Simulation summary

Q: What does hybrid DFT (HSE06) give for Ni substituting for Hf (Ni_Hf) in monoclinic HfO₂ [P2₁/c] (with the pure elements as reservoirs) (remark: a hybrid suits this metal reservoir poorly; not checked against measurements)?
A: The formation energy with Fermi level in mid gap is 7.64 eV, the most stable charge with Fermi level in mid gap is -2 e, the formation energy with Fermi level at valence band top (charge +2) is 9.19 eV, the formation energy with Fermi level at valence band top (charge +1) is 9.84 eV, the formation energy with Fermi level at valence band top (charge -1) is 11.90 eV and the formation energy with Fermi level at valence band top (charge -2) is 13.32 eV.

Q: What does DFT (r2SCAN) give for Cl on O's site in amorphous In-Ga-Zn oxide (In:Ga:Zn = 5:1:6) (remark: a learned potential made the glass; not checked against measurements; some sites trap no further electrons; some of its traps are shallow in r2SCAN, and may ionise in a larger cell)?
A: The standard deviation over sites of the transition level (+1/-1) is 0.40 eV.

Task: estimate the LAK on r2SCAN geometries result for an O atom (bonded to 2 Ga and 1 Zn at 1.79 to 2.13 Å) in Ga-Zn-O in the amorphous phase (Ga:Zn at. ratio 5:1) (defect-free, quenched sample 2) (remark: such values missed their lab check; a learned potential made the glass).
Answer: quadrupole coupling C_Q of ¹⁷O -4.76 MHz

Q: What does ωB97M-V//ωB97X-D3(BJ) give for gaseous Fe(chd)(CO)2 (name: dicarbonyl(1,3-cyclohexadiene)iron) (remark: not checked against measurements)?
A: The anion vertical detachment energy is 1.95 eV.

Task: estimate the rev-vdW-DF2 result for Ir(C₂H₄)(ads) on Zn-precovered Ir(111) with an Zn areal density of 9.7 × 10^14 cm⁻² (1.03 nm² cell).
Answer: shortest bond from adsorbate Ir to surface Zn 2.62 Å, shortest bond from adsorbate Ir to surface Ir 2.70 Å, longest Ir-C bond length within the adsorbate 2.18 Å, C-H bond length within the adsorbate 1.09 Å and C-C bond length within the adsorbate 1.42 Å

Task: estimate the r2SCAN on HSE06 geometries result for O substituting for P (O_P) in ZB InP (charge 0, spin 1/2, about Td symmetry, nucleus: P with 4 In at 2.56 Å, 7.23 Å from the atom with the most spin, mean of 12 alike, the higher in isotropic coupling's size of 2 such) (remark: the isotropic part lacks core polarization).
Answer: isotropic ³¹P hyperfine coupling a 3.30 MHz and axial ³¹P hyperfine coupling b (A∥ = a + 2b) 0.44 MHz

Q: What does r2SCAN on HSE06 geometries give for a substitutional Cu dopant (Cu_C) in C [Fd-3m] (charge -1, spin 1, about C2v symmetry, nucleus: C with 4 C at 1.53 to 1.55 Å, 3.97 Å from the atom with the most spin, mean of 4 alike)?
A: The net spin on the atom (in its Voronoi cell) is 0.027 electrons.

Task: estimate the ωB97M-V/SMD//B3LYP-D4 with no outer waters result for [Ru(C₄H₄O₆)(H₂O)₃] in aqueous solution (octahedral, singlet, ligand bound by 1 alcohol OH and 2 carboxyl O, protonated at alcohol O and coordinated alcohol O; ligand, in any protonation state: L-tartrate).
Answer: lowest Wiberg bond order from Ru to the ligand's carboxyl O 0.35, highest Wiberg bond order from Ru to the ligand's carboxyl O 0.36, Wiberg bond order from Ru to the ligand's alcohol OH 0.29, lowest Wiberg bond order from Ru to water 0.26 and highest Wiberg bond order from Ru to water 0.28

Q: What does LAK on r2SCAN geometries give for In₂O₃:Zr (Ia-3, 6.25% of In sites, [Zr] = 1.9×10²¹ cm⁻³) (periodic array of neutral dopants, site beside 6 O, at the undoped r2SCAN lattice, site symmetry 2, no spin-orbit coupling) (remark: not checked against measurements; another form is close in energy, and other methods may prefer it)?
A: The shift on doping of the lowest level into which the valence band edge splits is -0.155 eV, the spectral weight of the lowest level into which the valence band edge splits is 38 %, the shift on doping of the second-lowest level into which the valence band edge splits is -0.064 eV and the spectral weight of the second-lowest level into which the valence band edge splits is 51 %.

Q: What does CCSD(T) with measured sublimation enthalpies give for the reaction MoOCl4(g) + 2 HCHO(g) → Mo(s) + CO2(g) + CO(g) + 4 HCl(g)?
A: The reaction enthalpy at 298 K is -1.29 eV.

Q: What does DFT (r2SCAN) give for a Ga atom (with a share of the trapped electrons; neighbours O at 1.88, 1.89, 1.96 and 2.02 Å; nearest metal In at 2.63 Å; 1.99 Å from the defect) at an O vacancy (charge 0; the missing O was bonded to 1 In and 2 Ga; nearest metals In at 1.4 Å, Ga at 2.0 Å, Ga at 2.5 Å, Zn at 3.5 Å and Ga at 3.5 Å) in amorphous phase of In-Ga-Zn-O with 2:3:1 cation stoichiometry (remark: a learned potential made the glass)?
A: The gain of s electrons in the atom's sphere (relative to the same atom without the defect) is 0.07.

Task: estimate the ωB97M-V//PBE0-D3(BJ) result for the gas-phase reaction Al(NHMe)3 → AlH(NHMe)2 + HN=CH2 (remark: not checked against measurements).
Answer: reaction enthalpy at 298 K 177.4 kJ/mol, Gibbs energy of reaction at 298 K and 1 bar 130 kJ/mol, Gibbs energy of reaction at 500 K and 1 bar 96 kJ/mol and Gibbs energy of reaction at 700 K and 1 bar 63 kJ/mol

Task: estimate the harmonic transition-state theory on optB88-vdW//rev-vdW-DF2 result for cleavage of hydrogen from surface-bound CH₃, with CH₂ and H both staying adsorbed, on NiSi₂(111) terminated by silicon (remark: the same calculation in rev-vdW-DF2 missed its lab check on barriers).
Answer: log10 of the forward rate constant in s⁻¹ (200 °C) -6.6, log10 of the forward rate constant in s⁻¹ (300 °C) -3.3, log10 of the forward rate constant in s⁻¹ (400 °C) -1.0 and log10 of the backward rate constant in s⁻¹ (300 °C, per site at unit coverages) 5.3

Task: estimate the ωB97X-D3(BJ) result for gaseous AsBr2⁺ (singlet, cation of: arsenic dibromide).
Answer: harmonic wavenumber (mode 1 of 3 in ascending order) 128 cm-1, harmonic wavenumber (mode 2 of 3 in ascending order) 370 cm-1 and harmonic wavenumber (mode 3 of 3 in ascending order) 377 cm-1

Q: What does r2SCAN+rVV10 give for the etch step (*Si)(*SiH)2SiH + HBr(g) → (*Si)(*SiH)2SiBr + H2(g) (HBr replacing H) on H/Si(110) at a coverage of one H on every top-layer Si atom (1.25 nm² cell) (remark: not checked against measurements)?
A: The adsorption energy before reaction (negative if bound) is -0.13 eV, the reaction energy (from the separated reactants to the separated products) is -0.88 eV and the reaction energy (from the separated reactants to the adsorbed products, before desorption) is -0.11 eV.

Task: estimate the ωB97M-V//ωB97X-D3(BJ) result for the gas-phase dissociative ionization e⁻ + SnCl2(NMe2)2 → SnCl2(NMe2) + NMe2⁺ + 2 e⁻ (remark: not checked against measurements; a ground state's spin is unsure; the ion is taken intact, though it has a lower isomer).
Answer: thermochemical threshold energy at 0 K 10.96 eV

Task: estimate the DFT (r2SCAN) result for H at an interstitial site in amorphous In-Ga-Zn oxide (In:Ga:Zn = 1:3:6 at. ratio) (mean over O sites bonded to 2 Ga + 1 Zn) (remark: a learned potential made the glass; not checked against measurements).
Answer: energy relative to the average O site (charge +1) 0.11 eV

Q: What does hybrid DFT (HSE06) give for Cl on O's site in monoclinic ZrO2 [P21/c] (charge +2, spin 1/2, on the O site with 3 Zr at a mean 2.09 Å, about C1 symmetry, nucleus: Cl with 2 O at 2.40 to 2.60 Å and 4 Zr at 2.45 to 2.95 Å, part of the defect, 2.4 Å from the atom with the most spin) (remark: this charge is never the stable one)?
A: The quadrupole coupling eQVzz/h of ³⁵Cl is -19.1 MHz, the field-gradient asymmetry η is 0.47, the net spin on the atom (in its Voronoi cell) is 0.160 electrons, the net s spin on the atom (in its PAW sphere) is 0.007 electrons, the net p spin on the atom (in its PAW sphere) is 0.131 electrons and the net d spin on the atom (in its PAW sphere) is 0.003 electrons.

Q: What does DFT (r2SCAN) give for an O atom (bonded to 1 Ga and 3 Zn at 1.84 to 2.14 Å) in a-InGaZnO₄ (low density, 5.53 g/cc) (defect-free, quenched sample 4) (remark: such values missed their lab check; a learned potential made the glass)?
A: The quadrupole coupling C_Q of ¹⁷O is -4.16 MHz and the field-gradient asymmetry η is 0.54.

Task: estimate the binary-encounter-Bethe (BEB) theory on Hartree-Fock orbitals with an ωB97M-V threshold result for gaseous PtOCl2 (name: dichlorooxoplatinum) (remark: not checked against measurements; its ionization threshold is unsure; Hartree-Fock's electronic state may differ from DFT's; a ground state's spin is unsure).
Answer: total electron-impact ionization cross section at 12 eV 0.0741 Å², total electron-impact ionization cross section at 15 eV 1.07 Å², total electron-impact ionization cross section at 20 eV 3.54 Å², total electron-impact ionization cross section at 30 eV 7.29 Å², total electron-impact ionization cross section at 50 eV 10.6 Å² and total electron-impact ionization cross section at 70 eV 11.5 Å²

Q: What does rev-vdW-DF2 give for a coherent epitaxial Zr layer on clean TiN(100) (remark: the same calculation in r2SCAN+rVV10 missed its lab check on wetting)?
A: The energy per atom to add monolayer 1 from the unstrained bulk metal (negative if it wets) is -0.05 eV, the energy per atom to add monolayer 2 from the unstrained bulk metal is 0.07 eV, the energy per atom to add monolayer 3 from the unstrained bulk metal is 0.01 eV, the change in surface energy from the first monolayer, against the bulk metal is -0.09 J/m² and the binding energy per atom of the first monolayer against free atoms (positive if bound) is 6.40 eV.

Task: estimate the ωB97M(2)//PBE0-D3(BJ) result for the gas-phase reaction Ti(NMe2)3(Me-amd) → Ti(NMe2)3 + Me-amd (Me-amd: N,N'-dimethylacetamidinato) (remark: not checked against measurements).
Answer: bond dissociation enthalpy at 298 K 395.0 kJ/mol

Q: What does HSE06 ΔSCF on r2SCAN+rVV10 geometries give for a surface O atom (bonded to 3 Al; accepting an H bond from O; 2.9 Å below the adsorbate-free surface's top heavy atom) beside intact adsorbed SiH2Cl2 on OH-terminated amorphous Al₂O₃ (7.2 OH nm⁻²) (coverage 0.90 per nm²) (remark: its lab check passed, but had no case like this; one small patch, and a learned potential made the glass; the surface is metastable, as it has a lower form; a bond of the surface opens)?
A: The core-level O 1s binding energy (from the vacuum level of the adsorbate-free surface, calibrated to one measured line) is 536.01 eV and the core-level O 1s binding-energy shift (relative to the substrate's own line) is 0.02 eV.

Task: estimate the CCSD(T)//ωB97X-D3(BJ) result for the ionizing collision of an electron with a free AsFCl molecule producing AsF + Cl⁺ + 2e (remark: not checked against measurements).
Answer: thermochemical threshold energy at 0 K 16.11 eV